Computed values

LiCo2H2 (space group #164) by r2SCAN → average volume per atom 7.7 Å3/atom
ZrOF2 (space group #123) by r2SCAN+rVV10 → average volume per atom 17.3 Å3/atom
Ni5Ga4 (space group #148), spin polarisation off by r2SCAN → average volume per atom 11.8 Å3/atom
BeMoO4 (space group #82) by r2SCAN+U → average volume per atom 19.0 Å3/atom